DFT results

Compound; Symmetry; Case; Theory; Remark; Result
vacant O site in amorphous Ga–Zn oxide (Ga:Zn = 2:1); -; sample #6, 168 atoms; DD-PBE0 + transition-state theory with r2SCAN prefactors; "a learned potential made the glass; not checked against measurements; the highest saddle's energy is only estimated"; "base-10 logarithm of the defect diffusivity in cm²/s at 100 °C, Fermi energy at the conduction band edge, with trapping at charge 0 -49.6; base-10 logarithm of the defect diffusivity in cm²/s at 200 °C, Fermi energy at the conduction band edge, with trapping at charge 0 -39.3; base-10 logarithm of the defect diffusivity in cm²/s at 300 °C, Fermi energy at the conduction band edge, with trapping at charge 0 -32.6; base-10 logarithm of the defect diffusivity in cm²/s at 400 °C, Fermi energy at the conduction band edge, with trapping at charge 0 -27.9"
two H trapped at one O vacancy in amorphous In–Ga–Zn–O with an In:Ga:Zn cation ratio of 1:4:1; -; E_F at the conduction band edge, referenced to half the total energies of O₂ and H₂; HISS; "a learned potential made the glass; not checked against measurements"; "SD of E_form over sites (charge state +2) 0.49 eV; SD of E_form over sites (charge state 0) 0.38 eV"
oxygen as an impurity at the asymmetrical 52.2° (3 4̄ 0)//(2 1̄1 10) boundary (Σ = 75) in b.c.c. molybdenum; -; lowest-energy configuration found, 5.37 solute atoms/nm²; LAK + Landauer transport; "the same calculation in r2SCAN missed its lab check on pure metals' clean boundaries; a lower structure may exist"; "added area-specific resistance vs. the undoped boundary 0.294 fΩ m²; RA product 1.29 fΩ m²; mean probability of electron backscattering into the (3 4̄ 0) grain for incidence from that grain 59.8 %; mean probability of electron backscattering into the (2 1̄1 10) grain for incidence from that grain 59.2 %; G/A (Landauer) 0.4603 ×10¹⁵ S/m²"
dissociative electron ionisation of an isolated BCl₃ molecule into BCl₂⁺, atomic chlorine and 2 outgoing electrons; -; -; ωB97M-V//ωB97X-D3(BJ); not checked against measurements; minimum energy thermochemically required for the reaction at 0 K 12.37 eV
Ti₂N (dititanium nitride); P4₂/mnm; H interstitial migration, at the highest-energy saddle point for 3D diffusion, H coordinated by 4 Ti and 2 N; r²SCAN; rough, from a coarse k-mesh; defect relaxation volume 2.3 Å^3
TiN; Fm-3m; free-standing 0.85 nm thick (100) film, 4 atomic layers; PBEsol on rescaled r2SCAN geometries; this method missed its lab check on elements' work functions; WF 2.83 eV
c-silicon; -; defect pair of a substitutional S atom and a substitutional C atom, charge +1, spin 1/2, about C3v symmetry, nucleus: Si with 4 Si at 2.34 to 2.41 Å, 3.75 Å from the atom with the most spin, mean of 6 alike; PBEsol on HSE06 geometries; "sensitive to the k-mesh; the isotropic part lacks core polarization"; "A_iso(²⁹Si) -5.87 MHz; silicon-29 dipolar hyperfine coupling constant (A∥ − A_iso)/2 -1.11 MHz"
OH-terminated amorphous Al₂O₃ (7.2 OH nm⁻²); -; reaction OH* + imidazole → N2C3H3* + H2O, 1.11 nm² supercell; r2SCAN+rVV10; "one patch of a glass that a learned potential made; other bonds change too; the slab has a lower form"; bond distance of the new Al-N bond in the final state 1.97 angstrom
formation of CH₃CH(CH₃)CH₃* and RuCl(CO)₃* from Ru(CH₃CH(CH₂)CH₃)Cl(CO)₃* and H* on the Al termination of RuAl(100); -; -; RPBE//rev-vdW-DF2; this method puts whole depositions too far uphill; reaction energy with each species adsorbed separately -0.99 eV
bare Co(0001) surface; -; "reaction Mo(NMe2)4 → C8H23MoN4* + H* (by C-H scission; Mo(NMe2)4 = tetrakis(dimethylamido)molybdenum), 0.84 nm² slab cell, gas phase at 10 Pa"; transition-state theory on optB88-vdW//r2SCAN+rVV10; "r2SCAN+rVV10 missed its lab check on sticking probabilities; crowded by its periodic images; with estimated vibrations"; "base-10 logarithm of the per-site net rate in s⁻¹ at 150 °C, assuming no competing reactions 4.2; base-10 logarithm of the per-site net rate in s⁻¹ at 250 °C, assuming no competing reactions 4.1; base-10 logarithm of the per-site net rate in s⁻¹ at 350 °C, assuming no competing reactions 4.1; base-10 logarithm of the per-site net rate in s⁻¹ at 450 °C, assuming no competing reactions 4.1"
surface-bound CH₃CH(CH₃)CH₃ on aluminum-terminated Al₃Ta(110); -; -; r2SCAN+rVV10//rev-vdW-DF2; the same calculation in rev-vdW-DF2 missed its lab check on binding energies; "harmonic free energy of adsorption at 10 Pa and 200 °C 0.75 eV; harmonic free energy of adsorption at 10 Pa and 300 °C 0.96 eV; harmonic free energy of adsorption at 10 Pa and 400 °C 1.17 eV"
gas-phase reaction SiMe3(nPr) → SiHMe3 + propene; -; -; transition-state theory on PBE0-D3(BJ); not checked against measurements; "lg(k∞/s⁻¹) at T = 200 °C -25.7; lg(k∞/s⁻¹) at T = 300 °C -18.9; lg(k∞/s⁻¹) at T = 400 °C -14.1"
second intermediate in the aqueous cleavage of the Si-N bond of Si(NH2)3-N(SiH3)2 (a cluster model of silicon nitride) by two HF; -; "3 further explicit waters, etchant at 1 mol/L, its parts already together, associative path; at this point: adduct"; B3LYP-D4/C-PCM; -; "interatomic distance r(Si-N) for the bond to the departing group 1.743 angstrom; internuclear separation R(Si–F) of the new bond 1.656 angstrom; bond angle between the newly attached and departing groups 110 degrees"
an isolated pair of neutral Be and Mo atoms; -; lowest electronic state found, head-on collision, by centre-of-mass energy; scalar-relativistic LDA; not checked against measurements; "classical turning point at 1 eV 1.654 angstrom; classical turning point at 3 eV 1.493 angstrom; classical turning point at 10 eV 1.232 angstrom; classical turning point at 30 eV 0.997 angstrom; classical turning point at 100 eV 0.757 angstrom; classical turning point at 300 eV 0.542 angstrom"
WC-type tantalum nitride; -; defect pair of a vacancy on the Ta sublattice and Mn incorporated on the Ta sublattice, in the energetically most favorable arrangement on its migration route; r²SCAN; not checked against measurements; "lowest principal elastic dipole moment (positive sign: defect expands the lattice) -29.3 eV; intermediate eigenvalue of the elastic dipole tensor (positive for lattice expansion) -4.5 eV; largest eigenvalue of the defect force-dipole tensor (positive when the defect expands the lattice) -3.0 eV"
a-Al₂O₃/a-InGaZn₄O₇ interface with a nearby oxygen vacancy; -; at a depth of 1.3 Å in amorphous Al₂O₃ from interface 2, with 2 Al and 1 In nearest neighbors; HSE06; "one site in one model; shallow levels aren't counted; includes a wider rearrangement of the stack; a lower structure may be missing"; only stable charge state within the gap of amorphous InGaZn₄O₇ 2 e